First-principles data

crystal; symmetry; functional; volume per atom [Å3/atom]
Ca3Hf2PbO9; P-3m1; SevenNet-l3i5 (machine-learned potential); 14.4
orthorhombic LaBiAl₂O₆; Imm2; LDA; 10.6